{"formula": "monoclinic Cd3Ga2Si2As2P2S4", "sg": "Pc", "xc": "TASK", "calculated band gap [eV]": 2.53}
{"formula": "trigonal Ga6Sn2GeSe9", "sg": "P31m", "xc": "r²SCAN+rVV10 with independent particles and HSE06's gap, where absorption reaches 1 per μm", "remark": "by direct transitions alone, 0.42 eV above the indirect gap", "photon energy at which absorption reaches 1 per μm [eV]": 1.87}